Crystal; Symmetry; System; Method; Remark; Result
trigonal HfSSe; P3m1; under +6.75% shear between [1-100] and [0001]; rev-vdW-DF2; without LO-TO splitting; highest Γ-point phonon frequency 302 cm^-1
Ta4VN5; P-6m2; -; DFT (r2SCAN); -; N(E) within ~0.2 eV of EF 0.046 states/eV per atom
orthorhombic barium strontium ruthenium oxide (BaSrRu2O6); Imm2; (001)-plane biaxial strain: -1%; DFT (LDA); -; "lattice parameter a 5.453 Å; cell length b 7.705 Å; c-axis length 5.597 Å; mass per unit volume 7.388 g/cm^3; mean nearest-neighbor separation 2.069 Å; min. Ru–1NN distance 1.935 Å"
orthorhombic BaSrZn2O2S2; Amm2; (001)-plane biaxial strain: -1.5%; DFT-PBEsol; -; electron effective mass m* 0.43 m0